1. amorphous phase of InGaZnO₄ (3 K/ps quench), Zn atom (neighbours O at 1.95, 1.98, 2.04 and 2.08 Å; nearest metal Ga at 3.18 Å), pristine, quenched model 8: r2SCAN ΔSCF (remark: not checked against measurements; a learned potential made the glass) core-level Zn 2p binding-energy shift (relative to its element's mean in the defect-free film) 0.13 eV